| compound | space group | case | functional | remark | binding energy to the dislocation (positive = attractive) at a Fermi level 0.14 eV above the VBM [eV] | binding energy to the dislocation (positive = attractive) at a Fermi level 0.73 eV above the VBM [eV] |
|---|---|---|---|---|---|---|
| Si | Fd-3m | Sb on Si's site at the 30° Shockley partial, Burgers vector 1/6⟨112⟩, line along ⟨110⟩, glide plane (111), core structure: glide set, with its core atoms paired along the line, one defect per 15.4 Å of line | r2SCAN | this method missed its lab check | 0.22 | 0.22 |